Computed values

| compound | space group | method | calculated E_g^dir (G0W0+SOC) [eV] | calculated ΔE_g (direct minus fundamental, SOC-corrected G0W0) [eV] |
|---|---|---|---|---|
| ordered Bi2Se1.5S1.5 | Pmc21, orthorhombic | G₀W₀@r2SCAN (with r2SCAN's spin-orbit coupling added) | 1.19 | 0.00 |